DFT results

When Nb3TaVN5 in Cm is calculated with rSCAN, the density of states within about 0.4 eV of the Fermi level is 0.154 states/eV per atom.
We ran GGA-PBEsol on the point defect Mg_Ta (6-fold site) in Ta4AlC3 MAX phase (Mg doping level: 12.5%) and found that its density of states within about 0.4 eV of the Fermi level is 0.256 states/eV per atom.
We ran GGA-PBEsol on the point defect Bi_V in Cr3Si-type V3Pt (substitution level 1/24) and found that its density of states within about 0.4 eV of the Fermi level is 1.157 states/eV per atom.
We ran r2SCAN meta-GGA on Ir3Co4 in R3m (remark: doubtful) and found that its volume is 12.6 Å³/atom.